trigonal Ag3Ga6Al (space group P-3m1, trigonal) was studied in r²SCAN, where its plasma frequency equals 7.37 eV, its rms Fermi velocity ⟨v_F²⟩^(1/2) equals 11.6 ×10⁵ m/s, its ρ_0 × λ equals 11.0 ×10⁻¹⁶ Ω m², its minimum plasma frequency equals 5.29 eV, its maximum Drude plasma frequency equals 8.21 eV and its best-axis ρλ equals 9.08 ×10⁻¹⁶ Ω m².